Simulation summary

IrMo2Nb3 in Cmmm, #65 was studied in r²SCAN, where its colour parameter L* equals 85, its CIELAB a* equals 0.00, its CIE 1976 b* coordinate equals 7 and its C*ab equals 7. CCoInSc2 in P4/mmm, #123 was studied in r²SCAN, where its colour parameter L* equals 76, its CIELAB a* equals -1, its CIE 1976 b* coordinate equals 3 and its C*ab equals 4.